Formula & Symmetry & Case & Theory & Remark & Result \\
\hline
SrZnO₂ & #152 & N-on-O substitution, site fraction 1/18 & vdW-DF2 & doubtful: it includes the strain energy of another functional's geometry & substitutional energy 5.11 eV \\
GeSi₃(110) surface & #122 & 7.8 Å slab, dangling bonds saturated with H & LDA & - & ionization potential (IP) 4.77 eV \\
Cd₂InSbO₆ & #146 & neutral H interstitial, 30-atom simulation cell, with respect to the elemental phases & SevenNet-0+D3(BJ) (machine-learned potential) & - & formation enthalpy -0.11 eV \\
KMnCl3 & I4/mcm & O substituting for Cl (2-fold site), 1 in 24 & mBEEF & - & calculated largest energy gap near the Fermi level 1.388 eV; calculated ε(lowest unoccupied) − ε(highest occupied) 1.388 eV \\
CeRh2Sn2 & P4/nmm & - & PET-OMat-S (machine-learned potential) & - & mean atomic volume 21.7 Å³/atom \\
Fe₅Ir(010) surface & #65 & 8.6 Å thin film & HSE06 & - & net magnetic moment μ 2.77 μB per atom \\
Zr₅Si₃N & #193 & Nb-on-Zr substitution (8-fold site), site fraction 1/20 & SevenNet-l3i5 (machine-learned potential) & - & substitutional energy 0.06 eV \\
ScZr₅Ru₄ & #123 & Na-on-Zr substitution (site 3 of 3), site fraction 1/20 & r²SCAN & - & lattice parameter a 3.275 Å; c-axis lattice parameter 17.23 Å; avg. dopant–NN distance (8 neighbors) 2.907 Å; volumetric strain based on volume per atom -0.049 % \\